amorphous Ga-Zn-O with Ga:Zn = 1:1, H atom (neighbours Ga at 1.67 Å (which has 3 O), Ga at 1.73 Å (3 O); nearest O at 2.60 and 2.62 Å) at an O vacancy holding one H (charge +1; as H on metal; the missing O was bonded to 3 Ga; nearest metals Ga at 1.7 Å, Ga at 2.0 Å, Ga at 2.7 Å, Zn at 3.2 Å and Zn at 3.2 Å); HSE06 on r2SCAN geometries (remark: such values missed their lab check, which had only other elements; a learned potential made the glass); C_Q (e²qQ/h) of ²H: 0.057 MHz; EFG asymmetry parameter η: 0.76
amorphous HfO2 with 6.7 OH per nm², reaction [C4H9O3P]H* + HfI4 → [C4H9O3P]HfI3* + HI at a full inhibitor layer of butylphosphonic acid (bound by BuPO3H2 + OH* → PC4H10O3* + H2O; 3.3 per nm²), less one molecule per cell,, 1.19 nm² cell, gas at 10 Pa; transition-state theory on ωB97M-V//r2SCAN+rVV10 (remark: not checked against measurements; one patch of a glass that a learned potential made; with estimated vibrations); Arrhenius activation energy of the reaction from the adsorbed state at 250 °C: 0.97 eV; log10 k_fwd (k_fwd in s⁻¹, adsorbed reactant) at 250 °C: 3.7; log10 of the reverse rate constant in s⁻¹ at 250 °C: -0.1; Ea for desorption of the gaseous product (Arrhenius, 250 °C): 0.57 eV; log10(k_des/s⁻¹) of the gaseous product at 250 °C: 9.2; log10 γ (γ = reaction probability per collision) at 250 °C: 0.0
dissociative electron ionisation of an isolated BiH2 molecule into BiH⁺, atomic hydrogen and 2 outgoing electrons; B2GP-PLYP-D3(BJ)//ωB97X-D3(BJ) (remark: not checked against measurements); thermodynamic energy threshold E_thr at 0 K: 10.07 eV
tungsten silicide, step edge parallel to [3-31] between (110) terraces, C11b structure, unreconstructed, one layer high, from the vicinal (2 1 -3) surface with terraces 3.4 Å wide; r2SCAN+rVV10 on rescaled PBEsol geometries (remark: such dipoles came out smaller than the few measured ones); dipole moment per step-edge period μ_step (positive for a work function decrease): -0.039 D
O at an interstitial site near the interface between (001)-oriented bixbyite In2O3 and an amorphous Al2O3 overlayer, inside the amorphous Al2O3 film, 1.9 Å off interface 2, +2 state bonded to 2 aluminum and 1 indium, -2 state bonded to 4 aluminum; HSE06 (remark: one site in one model; the glass itself may hold the carrier; the defect moves or rebonds away from this site; its depth differs with its charge; a lower state of another sort isn't counted; this method missed its lab check); charge-transition level (+2/+1) above the valence band edge of bixbyite In2O3: 0.48 eV; transition level below conduction band of bixbyite In2O3 (+2/+1): 2.12 eV; (+2/+1) charge transition level above the VBM of amorphous Al2O3: 0.09 eV; EC − Et (+2/+1, a-Al2O3): 5.34 eV
amorphous Al2O3 with 7.2 OH per nm², C atom (bonded to 2 H, N and C; one of 2 alike) of intact adsorbed HNEt2, coverage 0.90 per nm²; PBEsol ΔSCF on r2SCAN+rVV10 geometries (remark: one small patch, and a learned potential made the glass; the surface is metastable, as it has a lower form); C 1s core ionization energy (relative to the vacuum level of the surface with no adsorbate, calibrated using one experimental peak): 291.47 eV
Cp(ads) → cyclo[CCHCHCHCH](ads) + H(ads) on the Ru(10-11) surface; harmonic transition-state theory on rev-vdW-DF2 (remark: this method missed its lab check on barriers); log10 kf(200 °C) in s⁻¹: 7.5; log10 kf(300 °C) in s⁻¹: 8.5; log10 kf(400 °C) in s⁻¹: 9.2; log10 kb (s⁻¹ per site, unit coverages) at 300 °C: 7.7
second transition state in the aqueous cleavage of the Ge-Si bond of Ge(OSiH3)(SiH3)2-SiH3 (a cluster model of SiGe under its native oxide) by HF2⁻, 3 further explicit waters, etchant at 1 mol/L, associative path; at this point: Ge-F forms, Ge-Si breaks and 2 H transfers; B3LYP-D4/C-PCM; Ge–Si distance to the leaving group: 3.457 Å; abs(ν_imag): 77 cm⁻¹; r(Ge–F, forming): 2.880 Å; angle between the incoming and leaving groups at the reaction center: 94 deg
bare monoclinic ZrO2(-111), Cl atom (in Cl2HSi; bonded to Si, and to Zr of the surface; one of 2 alike) of reacted SiHCl3 (split into Cl2HSi (on O and Zr) and Cl (on Zr)), coverage 0.75 per nm²; r2SCAN+rVV10 (remark: other products may be lower); bond distance R(Cl–Si): 2.09 Å; chlorine–zirconium bond distance to the surface: 3.01 Å; height above the topmost non-hydrogen atom of the adsorbate-free surface: 2.0 Å
H-passivated Si(001)-(2×1) with −1.5% biaxial in-plane strain, reaction H* + H* → H2(g) (recombinative desorption) at the two atoms of one dimer (Si-H and Si-H), 2.29 nm² surface cell; transition-state theory on r2SCAN+rVV10 (remark: this method missed its lab check on barriers); log10 k (k in s⁻¹) at 400 °C: -6.2; log10 k (k in s⁻¹) at 600 °C: -1.7; log10 k (k in s⁻¹) at 800 °C: 1.1; log10 k (k in s⁻¹) at 1000 °C: 3.1
Hf(OiPr)4 adsorbed on α-cristobalite SiO2(101) with 2.4 OSiMe3 and 2.4 OH per nm², undissociated, 0.61 molecules/nm²; ωB97M-V//r2SCAN+rVV10 (remark: not checked against measurements; one of several forms of this termination; counts from the monomer, though the vapour can be largely dimers); adsorption energy E_ads (negative = exothermic): -1.02 eV
gas-phase reaction TaI5 + NH3 → TaI4(NH2) + HI; PBE0-D3(BJ)//ωB97M-V (remark: not checked against measurements; the barrier from the reactants' complex may be much higher); enthalpy of activation at 298 K (one step, relative to separated reactants): 23.0 kJ mol⁻¹
amorphous In-Ga-Zn-O (In:Ga:Zn = 2:1:2), O atom (neighbours Zn at 2.00 Å (which has 4 O), Zn at 2.02 Å (4 O), In at 2.18 Å (5 O), In at 2.25 Å (6 O); 2.7 Å from the defect) at an O vacancy (charge 0; the missing O was bonded to 2 Ga and 1 Zn; nearest metals Ga at 1.4 Å, Ga at 1.7 Å, Zn at 2.0 Å, Zn at 3.0 Å and In at 3.2 Å); LAK on r2SCAN geometries (remark: such values missed their lab check; a learned potential made the glass); ¹⁷O quadrupolar coupling constant C_Q: 2.45 MHz; EFG asymmetry parameter η: 0.41
amorphous TiO2 with 4.1 OH/nm², reaction [C6H6N]* + Ru(tmm)(CO)3 → [C6H6N]Ru(tmm)(CO)2* + CO (Ru(tmm)(CO)3 = tricarbonyl(trimethylenemethane)ruthenium) at a full inhibitor layer of aniline (bound by aniline + OH* → C6H6N* + H2O; 2.7 per nm²), less one molecule per cell,, 1.46 nm² supercell; rev-vdW-DF2//r2SCAN+rVV10 (remark: not checked against measurements; from a constrained structure, not a true saddle; one patch of a glass that a learned potential made); TS energy relative to separated reactants: 1.25 eV; transition-state energy relative to the adsorbed state: 1.89 eV
the gas-phase silylation ZnCl2 + SiH4 → Zn(SiH3)Cl + HCl; PBE0-D3(BJ)//ωB97X-D3(BJ) (remark: not checked against measurements); enthalpy of activation at 298 K (singlet pathway, from separated reactants): 131.2 kJ mol⁻¹
amorphous InGaZnO4 quenched at 3 K/ps, O atom (bonded to 1 In, 1 Ga and 1 Zn; 2.48 Å from the defect) at interstitial H (charge -1; as H on metal; nearest metals Ga at 1.6 Å, Zn at 1.8 Å, Zn at 2.5 Å, Ga at 2.6 Å and Zn at 2.7 Å); r2SCAN (remark: such values missed their lab check; a learned potential made the glass; usually not the lowest form at this charge); ¹⁷O quadrupolar coupling constant C_Q: 3.00 MHz; EFG asymmetry parameter η: 0.40
W2NiB2 in Immm, orthorhombic, r2SCAN-relaxed structure, a < b < c; LAK + Boltzmann transport with a constant relaxation time (remark: the same calculation in r2SCAN missed its lab check on Hall coefficients for a constant mean free path); ordinary low-field Hall coefficient RH for B ∥ a at 295 K (negative for electrons): 8.87 ×10⁻¹⁰ m³/C; ordinary RH (B ∥ b, B → 0, 295 K): -5.06 ×10⁻¹⁰ m³/C; normal Hall coefficient at 295 K in a weak magnetic field parallel to c (negative for n-type conduction): 6.04 ×10⁻¹⁰ m³/C; direction-averaged ordinary low-field Hall coefficient RH at 295 K (negative for electrons): 3.28 ×10⁻¹⁰ m³/C
clean NiAl(110) surface, N atom (in N2; bonded to N) of reacted N2O (split into N2 (on Ni) and O (on Al and Ni)), adsorbed at a surface density of 1.08 × 10¹⁴ per cm²; r2SCAN+rVV10 (remark: other products may be lower); nitrogen–nitrogen bond length: 1.11 Å; height above the topmost non-hydrogen atom of the adsorbate-free surface: 3.0 Å
gaseous Ta(NH2)2, name: diamidotantalum; ωB97M-V//ωB97X-D3(BJ); Ta 5d contribution to the orbital occupied by the extra electron at the optimized anion geometry: 94 %; root-mean-square radius of the excess electron's orbital at the optimized anion geometry: 1.5 Å
HfO2/SiO2 on Si(001) (model 2), O atom (bonded to 2 Si at 1.61 to 1.72 Å with an angle of 159°; 1.7 Å from the defect's centre; 0.1 Å into the amorphous SiO2 from the Si/SiO2 interface at the channel's upper face) at a Si dangling bond (backed by two Si and one O) (charge -1; 0.2 Å into the Si from the Si/SiO2 interface at the channel's upper face) in a stack; r2SCAN ΔSCF on HSE06 geometries (remark: atoms' shifts narrowly missed their lab check; one small model of the interface); O 1s core-level shift (CLS) referenced to the same atom in the defect-free cell: -1.06 eV
pair of neutral Hg atoms in vacuum, lowest-lying state found, unrestricted orbitals; scalar-relativistic PBE0 (remark: unlike r2SCAN's); net number of unpaired electrons at 0.5 Å: 2
a free-standing (101) film of 6 cation layers cut from tetragonal (P42/nmc) ZrO2, indexed on a 3.6 × 3.6 × 5.2 Å cell, bare, doped with 1 Ti for Zr per 45 Å² cell, dopants in the outermost cation layer; LDA on r2SCAN+rVV10 geometries (remark: not checked against measurements); energy of solution of rutile TiO2 with formation of monoclinic ZrO2: 0.387 eV per Ti; doping-induced shift of the dopant-side vacuum level relative to the far-side vacuum level: -0.10 eV
isolated neutral Ca–La diatomic system, lowest-lying state found, taken as positive with the positive pole at La; scalar-relativistic r2SCAN; net electric dipole at a pair distance of 0.6 Å: -1.36 D; net electric dipole at a pair distance of 0.7 Å: -1.75 D; net electric dipole at a pair distance of 0.8 Å: 0.43 D; net electric dipole at a pair distance of 0.9 Å: 2.13 D; net electric dipole at a pair distance of 1 Å: 2.92 D; net electric dipole at a pair distance of 1.1 Å: 2.92 D
amorphous In-Zn-O with In:Zn = 1:3, O atom (of a hydroxyl; neighbours Zn at 1.96 Å (which has 4 O), Zn at 2.10 Å (5 O), Zn at 2.13 Å (4 O); H at 0.981 Å; 0.98 Å from the defect) at interstitial H (charge +1; as a hydroxyl; nearest metals Zn at 2.5 Å, Zn at 2.5 Å, Zn at 2.6 Å, Zn at 2.6 Å and Zn at 2.6 Å); HSE06 on r2SCAN geometries (remark: such values missed their lab check; a learned potential made the glass; includes a lasting rearrangement of the glass); ¹⁷O quadrupolar coupling constant C_Q: -5.95 MHz; EFG asymmetry parameter η: 0.38
the gas-phase abstraction RhF6 + H → RhF5 + HF; ωB97M-V on a saddle from the learned potential OrbMol-v2 (remark: not checked against measurements; DFT didn't confirm this saddle); transition-state electronic energy relative to the separated reactants (triplet path): 78.8 kJ/mol
gas-phase dissociative electron attachment e⁻ + SiPh(OMe)3 → SiPh(OMe)2 + OCH3⁻; B2GP-PLYP-D3(BJ)//ωB97X-D3(BJ) (remark: not checked against measurements); thermodynamic energy threshold E_thr at 0 K: 3.75 eV
substitutional yttrium at the Hf site in the 180° polarization domain wall lying on (100) in Pca2_1 HfO2, tetragonal mode preserved across the wall, polar layers in registry, charge state -1, defect at (0.5, 0, 0.5) in the nonpolar parent cell, one defect per 51 Å² of wall; LDA on r2SCAN+rVV10 geometries (remark: not checked against measurements; the fixed cell favours places midway through a step; uncorrected for its images' field, which can attract the wall); defect binding energy at the domain wall, where positive values favour binding: 0.032 eV
regular Si-Si bond near the SiO2/Si0.75Ge0.25(001) interface with Si0.75Ge0.25 strained to Si, 1.6 Å deep in Si0.75Ge0.25 from interface 1, site coordinated by 1 O and 3 Si; TASK (remark: one site in one model; one charge is only metastable; the same calculation in HSE06 missed its lab check); Fermi level position above the Si0.75Ge0.25 VBM where the stable charge state changes between +2 and +1: -0.76 eV; Fermi level position above the Si0.75Ge0.25 VBM where the stable charge state changes between +2 and 0: -1.23 eV; Fermi level position above the Si0.75Ge0.25 VBM where the stable charge state changes between +1 and 0: -1.71 eV
the reaction cyclo[CCHCHCHCH]* → CHCHCHCHC* on Si-terminated C54-TiSi2(111); RPBE//rev-vdW-DF2 (remark: not checked against measurements; the surface itself rearranges); energy of reaction with all species adsorbed separately: -0.33 eV
gas-phase ligand exchange Ir(acac)(cod) + AlH3 → IrH(cod) + AlH2(acac), acac: acetylacetonate, cod: 1,5-cyclooctadiene; transition-state theory with Eckart tunneling on ωB97M-V//ωB97X-D3(BJ) (remark: not checked against measurements; in ωB97M-V at 300 °C it's limited by collisions, so only an upper bound; overstated, as the saddle lies below the reactants; the pair may be trapped as a complex); base-10 logarithm of the high-pressure-limit probability of reaction per collision at 100 °C: 0.0; base-10 logarithm of the high-pressure-limit probability of reaction per collision at 200 °C: 0.0; base-10 logarithm of the high-pressure-limit probability of reaction per collision at 300 °C: 0.0; base-10 logarithm of the high-pressure-limit probability of reaction per collision at 400 °C: 0.0
decomposition of adsorbed SiCl3N(C(CH3)(NCH3))(CH3) to adsorbed SiCl2N(C(CH3)(NCH3))(CH3) and an adsorbed chlorine atom on the silicon-terminated (111) surface of CoSi2; harmonic transition-state theory on rev-vdW-DF2 (remark: this method missed its lab check on barriers; a lower, chelated state may have been missed; the saddle is mainly another motion than the bond's breaking); log10 kf(200 °C) in s⁻¹: 5.0; log10 kf(300 °C) in s⁻¹: 6.5; log10 kf(400 °C) in s⁻¹: 7.6
La4C2Cl5 in Immm, orthorhombic, r2SCAN-relaxed structure, a < b < c; HSE06 + Boltzmann transport with a constant mean free path (remark: not checked against measurements; without dispersion, so weakly bound layers or chains may lie too far apart); orbital MR (B ⊥ I, Bλ = 100 T nm, three-axis average): 0.93 %; orbital MR (B ⊥ I, Bλ = 1000 T nm, three-axis average): 54 %; longitudinal orbital magnetoresistance Δρ/ρ at Bℓ = 100 T nm, averaged over three axes: 0.46 %; longitudinal orbital magnetoresistance Δρ/ρ at Bℓ = 1000 T nm, averaged over three axes: 9.2 %